Simulation summary

Crystal, System, Functional, Remark, Quadrupole coupling C_Q of ²H [MHz], Field-gradient asymmetry η
amorphous In-Zn oxide (In:Zn = 1:1), "H atom (neighbours Zn at 1.67 Å (which has 3 O), In at 1.93 Å (5 O); nearest O at 2.71 and 2.79 Å) at an O vacancy holding two H (charge 0; as two H on metals; the missing O was bonded to 3 In; nearest metals In at 1.9 Å, In at 2.3 Å, In at 2.4 Å, Zn at 3.2 Å and Zn at 3.3 Å)", LAK on r2SCAN geometries, "such values missed their lab check, which had only other elements; a learned potential made the glass; includes a lasting rearrangement of the glass", 0.065, 0.29
a-In–Ga–Zn–O with cation ratio In:Ga:Zn = 1:4:1, "H atom (neighbours Ga at 1.58 Å (which has 3 O), Ga at 2.11 Å (4 O); nearest O at 2.52 and 2.59 Å) at an O vacancy holding one H (charge +1; as H on metal; the missing O was bonded to 2 Ga and 1 Zn; nearest metals Ga at 1.7 Å, Ga at 2.2 Å, Zn at 2.7 Å, Ga at 2.9 Å and Ga at 3.5 Å)", LAK on r2SCAN geometries, "such values missed their lab check, which had only other elements; a learned potential made the glass", 0.083, 0.08
a-In–Ga–Zn–O with cation ratio In:Ga:Zn = 3:1:2, "H atom (neighbours Ga at 1.60 Å (which has 3 O), In at 2.22 Å (4 O), In at 2.39 Å (5 O); nearest O at 2.49 and 2.71 Å) at an O vacancy holding one H (charge -1; as H on metal; the missing O was bonded to 3 In and 1 Ga; nearest metals In at 2.0 Å, Ga at 2.1 Å, In at 2.2 Å, In at 2.2 Å and Zn at 3.3 Å)", LAK on r2SCAN geometries, "such values missed their lab check, which had only other elements; a learned potential made the glass; it may ionize in a larger cell; metals trap two of the electrons, and in HSE06 such forms are almost never as stable as charge +1", 0.071, 0.32
a-In–Ga–Zn–O with cation ratio In:Ga:Zn = 10:1:1, "H atom (neighbours In at 1.86 Å (which has 3 O), In at 2.07 Å (5 O); nearest O at 2.54 and 2.64 Å) at an O vacancy with one H 2.5 Å away (charge -1; as H on metal; the missing O was bonded to 2 In and 1 Ga; the metals nearest to the vacant site are In at 1.4 Å, Ga at 1.6 Å, In at 2.2 Å, In at 3.2 Å and In at 3.5 Å)", LAK on r2SCAN geometries, "such values missed their lab check, which had only other elements; a learned potential made the glass; metals trap two of the electrons, and in HSE06 such forms are almost never as stable as charge +1", 0.038, 0.68
a-Ga2O3, "H atom (neighbours Ga at 1.60 Å (which has 3 O), Ga at 1.98 Å (4 O); nearest O at 2.62 and 2.64 Å) at an O vacancy holding two H (charge 0; as two H on metals; the missing O was bonded to 3 Ga; nearest metals Ga at 1.7 Å, Ga at 2.1 Å, Ga at 2.9 Å, Ga at 3.2 Å and Ga at 3.5 Å)", r²SCAN, "such values missed their lab check, which had only other elements; a learned potential made the glass", 0.070, 0.30
amorphous ternary oxide containing gallium and zinc in a mole ratio of 1 to 1, "H atom (neighbours Ga at 1.65 Å (which has 3 O), Zn at 2.05 Å (3 O), Zn at 2.11 Å (3 O); nearest O at 2.82 and 2.90 Å) at an O vacancy holding two H (charge +2; as one H on metal and a hydroxyl; the missing O was bonded to 1 Ga and 2 Zn; nearest metals Ga at 1.7 Å, Zn at 2.1 Å, Zn at 2.1 Å, Zn at 2.9 Å and Zn at 3.8 Å)", LAK on r2SCAN geometries, "such values missed their lab check, which had only other elements; a learned potential made the glass", 0.057, 0.49
a-In–Ga–Zn–O with cation ratio In:Ga:Zn = 1:1:2, "H atom (neighbours Zn at 1.58 Å (which has 3 O), Ga at 1.72 Å (4 O); nearest O at 2.54 and 2.57 Å) at an O vacancy holding one H (charge -1; as H on metal; the missing O was bonded to 1 In, 1 Ga and 2 Zn; nearest metals In at 1.7 Å, Zn at 2.1 Å, Zn at 2.2 Å, Ga at 2.6 Å and Ga at 3.5 Å)", LAK on r2SCAN geometries, "such values missed their lab check, which had only other elements; a learned potential made the glass; metals trap two of the electrons, and in HSE06 such forms are almost never as stable as charge +1", 0.101, 0.15
"InGaZnO4 (amorphous, quench rate = 3 K/ps)", "H atom (neighbours In at 1.78 Å (which has 5 O), Zn at 1.86 Å (4 O); nearest O at 2.67 and 2.82 Å) at an O vacancy holding one H (charge -1; as H on metal; the missing O was bonded to 1 In, 1 Ga and 1 Zn; nearest metals Zn at 1.7 Å, In at 2.0 Å, Ga at 2.6 Å, Ga at 3.4 Å and Ga at 3.6 Å)", LAK on r2SCAN geometries, "such values missed their lab check, which had only other elements; a learned potential made the glass; metals trap two of the electrons, and in HSE06 such forms are almost never as stable as charge +1", 0.065, 0.19
a-In2O3, "H atom (of a hydroxyl; nearest O at 0.973 and 2.02 Å; its O has In at 2.10 Å (which has 6 O), In at 2.27 Å (6 O), In at 2.48 Å (7 O)) at interstitial H (charge +1; as a hydroxyl; nearest metals In at 2.4 Å, In at 2.4 Å, In at 2.5 Å, In at 2.7 Å and In at 3.5 Å)", r²SCAN, "such values missed their lab check, which had only other elements; a learned potential made the glass; the structure isn't a minimum in HSE06", 0.272, 0.04
a-In–Ga–Zn–O with cation ratio In:Ga:Zn = 3:2:1, "H atom (of a hydroxyl; nearest O at 0.990 and 1.90 Å; its O has Ga at 1.95 Å (which has 4 O), In at 2.20 Å (5 O), In at 2.35 Å (6 O)) at interstitial H (charge +1; as a hydroxyl; nearest metals Ga at 2.4 Å, In at 2.5 Å, In at 2.8 Å, In at 2.9 Å and In at 3.0 Å)", HSE06 on r2SCAN geometries, "such values missed their lab check, which had only other elements; a learned potential made the glass", 0.226, 0.06